First-principles data

Within OFR2, a substitutional cadmium impurity at the gold site (Cd<sub>Au</sub>) (site 1 of 3) in Y<sub>4</sub>Au<sub>3</sub>Al (Pmm2, #25) (substitution level 1/12) (remark: doubtful: it includes the strain energy of another functional's geometry) is found to have a ΔE<sub>sub</sub> of 1.2 eV.
Within DFT (r2SCAN), a neutral Au-on-Ga antisite (site 2 of 3) in La2IrAu3Ga4 (P-4m2) (30-atom cell) is found to have an average DOS within approximately ±0.4 eV of the Fermi level of 0.530 states/eV per atom.
Within rev-vdW-DF2, ZrNbSn<sub>2</sub>Te<sub>7</sub>Se (Pm, #6) is found to have an average volume per atom of 30 Å3/atom.
Within SevenNet-0 (machine-learned potential), Ag<sub>4</sub>TeO<sub>5</sub> (I4/m, #87) is found to have a lowest optical-branch frequency at the BZ center (negative for an imaginary mode) of 57.76 cm⁻¹.
Sc<sub>2</sub>SiGeO<sub>7</sub> (Imma, #74) was studied in WC, where its average volume per atom equals 10 Å3/atom.
Within BLYP, a neutral Pd-on-W antisite in WPd6Zn (P4/mmm) (32-atom cell, from the pure elements) (remark: doubtful: it includes the strain energy of another functional's geometry) is found to have an E<sub>form</sub> of -0.2 eV.
MgLaIrSi<sub>2</sub> (I-4m2, #119) was studied in r²SCAN+rVV10 (remark: doubtful: it includes the strain energy of another functional's geometry), where its E<sub>form</sub> equals -0.8 eV per atom.
Within OFR2, PoGa<sub>2</sub>Se<sub>4</sub> (I4/m, #87) (remark: doubtful: it includes the strain energy of another functional's geometry) is found to have an E<sub>form</sub> of -0.5 eV per atom.
Within hybrid DFT (HSE06), a substitutional iodine impurity at the sulfur site (I<sub>S</sub>) (site 2 of 2) in Y<sub>4</sub>CSeS<sub>2</sub> (P2/m, #10) (substitution level 1/8) is found to have a ΔE<sub>sub</sub> of 2.2 eV.
HfMoN<sub>2</sub> (100) (Pnma, #62) (8.1-Å-thick slab) was studied in BLYP (remark: doubtful: it includes the strain energy of another functional's geometry), where its surface formation energy equals 2.5 J/m^2.
In<sub>3</sub>BAs<sub>2</sub>Sb<sub>2</sub> (010) (Cm, #8) (10.5-Å-thick slab) was studied in DFT (PBEsol), where its ionisation energy equals 4.7 eV.
CaScSe<sub>2</sub> (10-10) (R-3m, #166) (6.8-Å-thick slab) was studied in DFT (PBEsol), where its work function φ equals 3.6 eV.